First-principles data

[r²SCAN] Br₂Cl₄CsRbTe in I-4m2, tetragonal: mixing enthalpy with respect to I4/mmm Cs₂TeCl₄Br₂ and I4/mmm Rb₂TeCl₄Br₂ = 1.600 meV per atom